α-cristobalite SiO2(101) with 4.9 single silanols per nm², band of the bend of OH bonded to Si (one mode per cell) at the reacting site before the step Hf-O-H* + InMe3 → Hf-O-InMe2* + CH4 (earlier: HfCl4 binds at O-H and loses Cl as HCl, then H2O replaces the grafted group's Cl with OH, releasing HCl (three times)), 1.6 nm² cell by DFT (PBEsol) (remark: such values missed their lab check in r2SCAN+rVV10) -> harmonic wavenumber 1106 cm^-1
dmap adsorbed on Al/Ni-terminated NiAl(110) precovered with 6.4 O per nm², 0.94 nm² cell, dmap: 1-dimethylamino-2-propoxide by rev-vdW-DF2 (remark: the search may have missed a lower arrangement of the layer) -> closest O(ads)–Al(surf) contact 1.91 Å, closest O(ads)–Ni(surf) contact 2.12 Å, closest N(ads)–Al(surf) contact 2.19 Å, longest C-C bond length in the adsorbate 1.52 Å, d(C–O) in the adsorbate 1.47 Å, length of the longest C-N bond within the adsorbed species 1.49 Å
α-phase Ga$_2$O$_3$ (space group R-3c) with 2.08% of the O atoms replaced by F (1.3×10²¹ cm⁻³), periodic array of neutral dopants, at the undoped r2SCAN lattice, no spin-orbit coupling by r2SCAN meta-GGA (remark: not checked against measurements) -> Fermi energy measured from the bottom of the conduction band in the dopant-free host with as many added electrons and a uniform neutralizing background 1.284 eV
(0001) face of β-Si$_3$N$_4$ bearing 6.0 NH$_2$ and 6.0 NH per 100 Å², reaction N-H* + SiBr4 → N-SiBr3* + HBr (first ligand exchange), 1.50 nm² cell by transition-state theory on HSE06-D3(BJ)//r2SCAN+rVV10 (remark: r2SCAN+rVV10 missed its lab check on barriers) -> log10 k for the surface reaction of the adsorbed reactant (k in s⁻¹, 300 °C) 9.2, log10 k for the surface reaction of the adsorbed reactant (k in s⁻¹, 400 °C) 9.6
layered hexagonal (held flat) AlN with Mg on 8.33% of the cation sites and Ge on 8.33% of the cation sites, stress-free, one quasi-random Al40Mg4Ge4N48 cell by r2SCAN+rVV10 -> average Bader charge of Al 2.52 e, average Bader charge of Mg 1.71 e, average Bader charge of Ge 2.16 e, average Bader charge of N -2.43 e
adsorbed NH$_3$ on Ir(111) (cyclopentadienyl precoverage 1.2 nm⁻²), 1.61 nm² cell by rev-vdW-DF2 (remark: this method missed its lab check on clean surfaces) -> adsorption energy E$_{ads}$ (negative = bound) -1.04 eV
a-Si$_2$N$_2$O (1.7 NH$_2$ nm⁻², 3.4 OH nm⁻², 3.4 NH nm⁻²), etch step (*O)SiF3 + H2O(g) → *OH + SiF3(OH)(g) (H2O breaking the last Si-O back bond; once the site has reacted with 2 HF; the site also has a dative bond to *NH2), at the Si that starts bonded to F at 1.64, F at 1.64, F at 1.67, N at 1.74 and O at 1.77 Å, whose 1.77 Å bond breaks, 1.18 nm² cell by r2SCAN+rVV10 (remark: one patch of a glass that a learned potential made; one site of one small amorphous model; other bonds change too; the reference surface relaxed to a lower form; the surface is metastable, as it has a lower form) -> ZPE(TS) − ZPE(adsorbed reactant) -0.08 eV, ZPE correction to E$_{TS}$ (referenced to the separated reactants) 0.01 eV
Au [Fm-3m], interstitial Cl, most stable site, Cl next to 4 Au, Cl taken from Cl2 gas by r2SCAN meta-GGA (remark: not checked against measurements; the small cell strains the interstitial, raising its energy) -> E$_{sol}$ (no ZPE) 2.98 eV, solution energy E$_{sol}$ including zero-point energy 3.01 eV
Mo diffusion in fcc Rh along the Σ3 (111) symmetric tilt grain boundary with tilt axis [1-10] by RPBE (remark: the same calculation in r2SCAN missed its lab check) -> ΔE$_{seg}$ (reference: most stable solute site in bulk Rh, negative = segregation favored) -0.05 eV
V_O + N near the Al$_2$O$_3$/Ge(001) interface, 0.4 Å into the amorphous Al2O3 from interface 1, the upper (001) face of Ge against Al2O3 by HSE06 hybrid DFT (remark: one site in one model; shallow levels aren't counted) -> stable charge state at the Ge VBM 0.00 e, most stable charge state for a Fermi level at the Ge conduction-band edge -1 e
atomic N coadsorbed with 2.9 preadsorbed PF$_3$ per nm² on Ru(0001), 1.02 nm² cell by RPBE//rev-vdW-DF2 (remark: the same calculation in rev-vdW-DF2 missed its lab check on clean surfaces) -> reaction energy of formation from gaseous NH$_3$ and gaseous H$_2$ 0.16 eV, weakening of adsorption relative to the clean surface (positive if weaker) 0.10 eV
gas-phase formation of RuCl₃I and HCl from RuCl₄ and HI by protonolysis by PBE0-D3(BJ) on a saddle from the learned potential OrbMol-v2 (remark: not checked against measurements; DFT didn't confirm this saddle; a ground state's spin is unsure) -> E$_{el}$(TS) − ΣE_el(isolated reactants) for the singlet path 26.1 kJ mol⁻¹
Ga1 In1 O4 Zn1 [P2/m], nearest-neighbor W$_{\mathrm{In}}$–V$_{\mathrm{Ga}}$ pair, Ga and Zn ordered in rows, charge -1, spin 1/2, on the In site with 6 O at a mean 2.19 Å, about C1 symmetry, nucleus: W with 6 O at 1.80 to 2.10 Å, part of the defect and with the most spin by DD-PBE0 on HSE06 geometries (remark: sensitive to the k-mesh) -> Voronoi atomic spin population ρ 0.774 electrons
clean TiN(100) surface, surface Ti atom (bonded to 5 N, and to In of the adsorbate; 0.1 Å below the adsorbate-free surface's top heavy atom; one of 2 alike) beside the adsorbed product of the step InMe2* → InMe* + Me* (earlier: InMe3 dissociates at its bond to Me), coverage 0.86 per nm² by RPBE ΔSCF on r2SCAN+rVV10 geometries (remark: its lab check passed, but had no case like this; the program warned about the relaxation's electronic state; its calibration, in a metal, may not carry over; the product may have lower forms) -> Ti 2p3/2 BE (vs. E$_F$, one-point calibration to experiment) 454.70 eV
Al$_2$O$_3$/GaN(0001), N atom (bonded to 1 N at 1.26 Å and 2 Ga at 2.01 to 2.11 Å; 1.6 Å from the defect's centre; 4.6 Å into the GaN from the interface at the Ga face (0001) of GaN) at a Ga vacancy (charge +3; 6.1 Å into the GaN from the interface at the Ga face (0001) of GaN) in a stack by r2SCAN ΔSCF on HSE06 geometries (remark: atoms' shifts narrowly missed their lab check; one small model of the interface; the glass has partly ordered; atoms move off their sites) -> ΔBE (N 1s, same atom, with defect minus without) 2.67 eV
wurtzite ZnO with Li on 16.7% of the cation sites and Al on 16.7% of the cation sites, stress-free, one quasi-random Zn32Li8Al8O48 cell, lowest unconstrained path found for polarization reversal in 48 formula units by HSE06 on r2SCAN+rVV10 geometries -> computed VBM–CBM gap (at the transition state) 2.69 eV
hydroxylated monoclinic ZrO$_2$(-111) surface (4.5 bridging OH/nm²), N atom (bonded to 2 C and Hf, and to Zr of the surface; one of 2 alike) of intact adsorbed Hf(NMe2)4, coverage 0.75 per nm² by r2SCAN+rVV10 (remark: a bond of the surface opens) -> N–C bond length 1.47 Å, N–Hf bond length 2.32 Å, distance from adsorbate N to the bonded surface Zr atom 2.43 Å, height z (z = 0 at the top heavy atom of the adsorbate-free surface) 1.3 Å
adsorbed Bi monomer at a type-B step (triangular microfacet) on Ti(0001) by transition-state theory on RPBE with PBEsol's prefactor (remark: the same calculation in r2SCAN+rVV10 missed its lab check on barriers; only a scale, as the barrier is under 3 kT) -> edge-diffusion jump rate per path along the base of the step at 400 °C 1.2e+11 s⁻¹
an extra Mn atom in hydrogenated amorphous silicon nitride (SiN:H) with 20% H, charge 0, mean over cells by HSE06 on r2SCAN geometries (remark: not checked against measurements; the glass is a bond-switching model; a lower path may be missing; the guest binds to a flaw of the glass in some cells) -> energy barrier to migrate 10 Å from the most stable site 2.59 eV
Mo1 N1 [Pnma], vacancy-assisted Ta migration, on Mo's site, paired with a vacancy of Mo, axes b < c < a by RPBE on r2SCAN geometries (remark: the same calculation in r2SCAN missed its lab check; the perfect host can distort, which makes this less sure; a lower path may be missing) -> Q at fixed vacancy concentration 2.62 eV
In-Zn-O in the amorphous phase (In:Zn at. ratio 5:1), In atom (with a share of the trapped electrons; neighbours O at 2.20, 2.21, 2.23, 2.25 and 2.25 Å; nearest metal In at 2.78 Å; 2.31 Å from the defect) at interstitial H (charge -1; as a hydroxyl; nearest metals Zn at 2.2 Å, In at 2.3 Å, In at 2.6 Å, In at 2.8 Å and In at 3.4 Å) by HSE06 on r2SCAN geometries (remark: such values missed their lab check, which had only other elements; a learned potential made the glass; it may ionize in a larger cell; metals trap two of the electrons, and in HSE06 such forms are almost never as stable as charge +1) -> ¹¹⁵In quadrupolar coupling constant C_Q 213 MHz, quadrupolar asymmetry 0.11
adsorbed AlH(CH$_3$) on Al$_3$Sc(111) (mixed Al/Sc termination, I precoverage 5.2 nm⁻²), 1.16 nm² cell by rev-vdW-DF2 -> net charge of the adsorbed species by Bader analysis 0.11 e, ΔΦ$_{ads}$ 0.00 eV, highest adsorbate normal-mode frequency (harmonic approximation) 3019 cm^-1
bixbyite In$_2$O$_3$, nearest-neighbor Al$_{\mathrm{In}}$–N$_{\mathrm{O}}$ pair, charge 0, spin 1/2, on the In site with 6 O at a mean 2.18 Å, about C1 symmetry, nucleus: Al with 5 O at 1.96 to 2.02 Å and 1 N at 2.01 Å, part of the defect, 2.01 Å from the atom with the most spin by DD-PBE0 on HSE06 geometries -> aluminum-27 nuclear quadrupole coupling eQV_zz/h -5.95 MHz, Voronoi atomic spin population ρ -0.006 electrons
reactant complex (RC) of WCl$_5$(g) + Si(NH$_2$)(OSiH$_3$)$_3$(g) → W(NHSi(OSiH$_3$)$_3$)Cl$_4$(g) + HCl(g), doublet; second reactant: a molecular model of an amino group on oxide; surface modeled: silicon oxynitride by PW6B95-D3(BJ)//ωB97X-D3(BJ) (remark: not checked against measurements; strong spin-orbit coupling is left out) -> H(298 K) − ΣH(free reactants, 298 K) -121.9 kJ mol⁻¹